Calculated properties

We ran HSE06 on Nb3W5 (I-4m2) (remark: doubtful: it includes the strain energy of another functional's geometry) and found that its E_form is -0.1 eV atom⁻¹.